DFT results

HSE06 predicts that a neutral calcium interstitial in Ca1 In2 Sn1 Te4 (P2/m) (32-atom supercell, referenced to the pure elements) (remark: doubtful: it includes the strain energy of another functional's geometry) has a defect formation energy of -1.47 eV.
PBEsol predicts that a neutral phosphorus-site vacancy (site 4 of 5) in Nb3 P4 Ta1 (P1) (32-atom supercell, referenced to the pure elements) has a defect formation energy of 4.52 eV.
r2SCAN+D4+SOC predicts that a neutral bismuth-site vacancy in Bi1 F2 Sr2 (I4/mmm) (25-atom supercell, referenced to the pure elements) has a defect formation energy of 1.49 eV.
PBEsol gives a neutral O interstitial in MgMoO4 (Cmcm) (36-atom cell, from the pure elements) a defect formation energy of 1.27 eV.
SevenNet-l3i5 (machine-learned potential) predicts that a neutral H interstitial in W3Mo5 (P4mm) (32-atom cell, W-rich) has a defect formation energy of 0.46 eV.
HSE06 predicts that a neutral germanium-on-silicon antisite defect (site 1 of 3) in Ge1 Si5 (P2/c) (48-atom supercell, Ge-rich conditions) (remark: doubtful: it includes the strain energy of another functional's geometry) has a defect formation energy of 0.04 eV.
HSE06+D3(BJ) predicts that a neutral tantalum-site vacancy (site 1 of 2) in Ta1 Te3 (P21/m) (32-atom supercell, Ta-rich conditions) (remark: doubtful: it includes the strain energy of another functional's geometry) has a defect formation energy of 3.35 eV.
r2SCAN gives a neutral germanium-site vacancy (site 2 of 5) in Ge5 Si1 Sn6 (P3m1) (36-atom supercell, referenced to the pure elements) a defect formation energy of 0.36 eV.